{"formula": "surface reaction N₂H₄(ads) → 2 NH₂(ads) on Ru(10-15) with C₂H₅ preadsorbed at a coverage of 5.9 nm⁻²", "case": "in-plane cell area 1.35 nm²", "xc": "r2SCAN+rVV10//rev-vdW-DF2", "remark": "the same calculation in rev-vdW-DF2 missed its lab check on clean surfaces' barriers; the layer has a lower arrangement that the search missed; the layer rearranges into a higher form than its reference, and a lower one may exist; the search may have missed a lower arrangement of the layer", "forward barrier E_a,fwd, referenced to the adsorbed reactant [eV]": 0.84, "reverse activation energy relative to the separately adsorbed products [eV]": 3.24, "change in transition-state energy from the clean surface, with both energies relative to the gas [eV]": 1.54}
{"formula": "bare Ir(111) slab", "case": "surface Ir atom (bonded to H and 9 Ir; level with the adsorbate-free surface's top heavy atom; one of 3 alike) beside reacted SiH2(NMe2)2 (split into C4H12N2Si (on Ir) and 2 × H (on Ir)), surface coverage 0.98 nm⁻²", "xc": "PBEsol ΔSCF on r2SCAN+rVV10 geometries", "remark": "its lab check passed, but had no case like this; other products may be lower", "binding energy of the Ir 4f7/2 photoemission line (zero at the Fermi level, calibrated using one measured line) [eV]": 60.37, "binding energy offset of the iridium 4f7/2 photoemission peak from the substrate's own peak [eV]": -0.44}
{"formula": "beta-Si₃N₄", "sg": "P6₃/m", "case": "Mg–C defect pair (Mg_Si–C_N), charge 0, spin 1/2, on the N site with 3 Si at a mean 1.73 Å, about C1 symmetry, nucleus: Si with 4 N at 1.63 to 1.99 Å, 2.9 Å from the atom with the most spin", "xc": "r2SCAN on HSE06 geometries", "remark": "the isotropic part lacks core polarization", "A_iso(²⁹Si) [MHz]": -34.7, "anisotropic part b of the silicon-29 hyperfine interaction (where A∥ = a + 2b) [MHz]": -4.12}
{"formula": "tetragonal AlTi", "sg": "P4/mmm", "case": "diffusion of interstitial Ar", "xc": "DFT-r2SCAN", "remark": "not checked against measurements; run without spin, though r2SCAN would give the crystal moments; reaching this path from the most stable site may cost more", "classical (001) in-plane migration barrier (no ZPE) [eV]": 1.18, "(001) in-plane migration barrier with zero-point correction [eV]": 1.16}
{"formula": "substitutional Ti at the Σ5(210)[001] symmetric tilt grain boundary in fcc Cu", "case": "titanium at an areal density of one atom per 0.14 nm² of interface, tensile loading normal to the interface at 0 K, no transverse strain allowed, 30-site bicrystal with a minimum width of 3.6 Å and interfaces 12 Å apart", "xc": "DFT-r2SCAN", "remark": "not checked against measurements; usually a few % past an instability", "ideal tensile strength (ITS, max. normal stress) [GPa]": 18.6}
{"formula": "the gas-phase protolysis HfCl4 + CH3CH2OH → Hf(CH3CH2O)Cl3 + HCl", "xc": "transition-state theory with Eckart tunneling on ωB97M-V//ωB97X-D3(BJ)", "remark": "this method missed its lab check on rates", "log₁₀ reaction probability per collision (100 °C, high-pressure limit)": -4.1, "log₁₀ reaction probability per collision (200 °C, high-pressure limit)": -4.3, "log₁₀ reaction probability per collision (300 °C, high-pressure limit)": -4.4, "log₁₀ reaction probability per collision (400 °C, high-pressure limit)": -4.4}
{"formula": "(101)-oriented alpha-cristobalite SiO₂ with a silanol number of 4.9 OH/nm2 (all single silanols)", "case": "reaction O-B(NMe2)2* + H2O → O-B(NMe2)(OH)* + HNMe2 (co-reactant's ligand exchange; following O-H* + B(NMe2)3 → O-B(NMe2)2* + HNMe2; the grafted B is bonded to one O of the surface), in-plane supercell area of 1.63 nm²", "xc": "transition-state theory on HSE06-D3(BJ)//r2SCAN+rVV10", "remark": "r2SCAN+rVV10 missed its lab check on barriers; a lower path may exist", "log10 of the first-order rate constant in s⁻¹ for barrier crossing from the adsorbed state at 300 °C": 3.9, "log10 of the first-order rate constant in s⁻¹ for barrier crossing from the adsorbed state at 400 °C": 5.2}
{"formula": "amorphous Ta₂O₅ with 4.7 OH groups/nm²", "case": "C atom (in C3H7AlO; bonded to 3 H and C; 0.7 Å above the adsorbate-free surface's top heavy atom) of the adsorbed product of the step O-H* + O-AlMe(OiPr)* → (O)2Al(OiPr)* + CH4 (earlier: AlMe2(OiPr) monomer binds at O-H and loses Me as CH4), surface coverage 0.79 nm⁻²", "xc": "r2SCAN ΔSCF on r2SCAN+rVV10 geometries", "remark": "not checked against measurements; one small patch, and a learned potential made the glass; the surface is metastable, as it has a lower form; the product may have lower forms", "shift in carbon 1s binding energy from that of carbon bonded to 3 H and one C in gaseous dimethylaluminium isopropoxide [eV]": -1.05, "initial-state part of the C 1s shift (relative to C bonded to 3 H and C in gaseous AlMe2(OiPr)) [eV]": -0.13, "final-state (screening) contribution to the C 1s core-level binding-energy shift relative to C bonded to 3 H and C in gaseous AlMe2(OiPr) [eV]": -0.92}
{"formula": "amorphous In-Ga-Zn oxide (In:Ga:Zn = 2:1:2)", "case": "O atom (neighbours Zn at 2.01 Å (which has 4 O), In at 2.03 Å (4 O), In at 2.10 Å (5 O)), defect-free, quenched sample 6", "xc": "DFT-r2SCAN", "remark": "not checked against measurements; a learned potential made the glass", "initial-state O 1s core-level shift (CLS) from the mean O binding energy in the defect-free film [eV]": -0.35}
{"formula": "gas-phase ligand exchange RuCp2 + Al(CH3)3 → Ru(CH3)Cp + Al(CH3)2Cp", "xc": "collision-limit rate theory on r2SCAN-D4//ωB97X-D3(BJ)", "remark": "not checked against measurements; no saddle was found, and the real rate may be far lower; one step's saddle wasn't found in DFT", "upper-bound log₁₀[k_∞(200 °C)/(cm³ molec⁻¹ s⁻¹)]": -39.2}
{"formula": "amorphous InGaZnO4 with 6.9 OH per nm²", "case": "band of the bend of OH bonded to Ga and Ti (the higher in wavenumber of 2 such; one mode per cell) at the reacting site after the step O-H* + TiCl4 → O-TiCl3* + HCl, 1.2 nm² cell", "xc": "DFT-PBEsol", "remark": "such values missed their lab check in r2SCAN+rVV10; one small patch, and a learned potential made the glass; the product may have lower forms", "ω_harm [cm-1]": 858}
{"formula": "bare ZnS(110) (zinc-blende phase)", "case": "etch step CH3F(g) → CH3 (on 1 S) + F (on 1 Zn) (CH3F breaking its C-F bond), surface area of 1.22 nm² per cell", "xc": "RPBE//r2SCAN+rVV10", "remark": "not checked against measurements", "activation energy E_a, referenced to the adsorbed state [eV]": 1.30, "TS energy relative to separated reactants [eV]": 1.33, "reverse barrier [eV]": 1.18, "overall barrier (largest rise from any state to a later one) [eV]": 1.33}